Calculated properties

[DFT-r2SCAN] SnTaTi2 (P4_2/mmc), (001) biaxial strain, ε = +1%: ε_zz (z normal to the (001) plane) = -0.686 %
[DFT-r2SCAN] Au2Nb3 (I4/mmm), (001) biaxial strain, ε = -1%: ε_zz (z normal to the (001) plane) = 1.024 %
[DFT-PBEsol] Pt2RhFe5 (I4/mmm), (001) biaxial strain, ε = +2%: ε_zz (z normal to the (001) plane) = -2.474 %
[DFT-r2SCAN] tetragonal bilayer strontium ruthenate, (001) biaxial strain, ε = -0.8%: ε_zz (z normal to the (001) plane) = 0.495 %
[DFT-HSE06] lead metastannate (I4/mcm), (001) biaxial strain, ε = -1.5%: ε_zz (z normal to the (001) plane) = 1.328 %
[DFT-r2SCAN] Ni3Ir5 (I-4m2), (001) biaxial strain, ε = -2.4%: ε_zz (z normal to the (001) plane) = 2.586 %
[DFT-HSE06] CoHgC4N4Se4 (I-4), (001) biaxial strain, ε = +1.6%: ε_zz (z normal to the (001) plane) = -1.971 %
[DFT-PBEsol] InTlIr4U4 (P4/m), (001) biaxial strain, ε = +2.25%: ε_zz (z normal to the (001) plane) = -2.807 %
[DFT-r2SCAN] Sc2PdSb3 (P-4m2), +0.75% biaxial strain in the (001) plane: ε_zz (z normal to the (001) plane) = -0.728 %
[DFT-r2SCAN] CuPTe3 (P42/mnm), -0.75% biaxial strain in the (001) plane: ε_zz (z normal to the (001) plane) = 0.730 %
[DFT-PBEsol] Na3PuO4 (Fmmm), +1.2% biaxial strain in the (001) plane: ε_zz (z normal to the (001) plane) = -0.639 %
[DFT-HSE06] BiIn2Pd4Zr4Sb (I-4), (001) biaxial strain, ε = +1.5%: ε_zz (z normal to the (001) plane) = -1.408 %
[DFT-r2SCAN] stannite Cu2HgSnSe4 (I-42m), +1.2% biaxial strain in the (001) plane: ε_zz (z normal to the (001) plane) = -1.629 %
[DFT-r2SCAN] PtPd2Au (P4/mmm), +2% biaxial strain in the (001) plane: ε_zz (z normal to the (001) plane) = -3.100 %
[DFT-HSE06] N-niobium(V) oxide, (001) biaxial strain, ε = +2%: ε_zz (z normal to the (001) plane) = -0.881 %
[DFT-HSE06] TiZrGe2O8 (I-4), (001) biaxial strain, ε = +2.4%: ε_zz (z normal to the (001) plane) = -2.237 %
[DFT-PBEsol] Cu2Sb-type manganese aluminum germanide, (001) biaxial strain, ε = -0.75%: ε_zz (z normal to the (001) plane) = 0.451 %
[DFT-PBEsol] NiCoV2Si2 (P-4m2), (001) biaxial strain, ε = +1%: ε_zz (z normal to the (001) plane) = -0.862 %
[DFT-r2SCAN] CuMgBa (P4/nmm), (001) biaxial strain, ε = +1%: ε_zz (z normal to the (001) plane) = -1.968 %
[DFT-PBEsol] MnCs2F5 (P4/mmm), (001) biaxial strain, ε = +1.5% (remark: not the ground state): ε_zz (z normal to the (001) plane) = -0.674 %
[DFT-r2SCAN] Pt5LiAg2 (I4/mmm), +3% biaxial strain in the (001) plane: ε_zz (z normal to the (001) plane) = -3.603 %
[DFT-HSE06] scheelite-type barium molybdate, (001) biaxial strain, ε = -3%: ε_zz (z normal to the (001) plane) = 3.129 %
[r2SCAN+D3(BJ)] Sb3S3O2 (I4/mmm), (001) biaxial strain, ε = -4.5%: ε_zz (z normal to the (001) plane) = 4.028 %
[DFT-r2SCAN] Zn2Ir4TiHf (I-4m2), (001) biaxial strain, ε = -1.6%: ε_zz (z normal to the (001) plane) = 3.009 %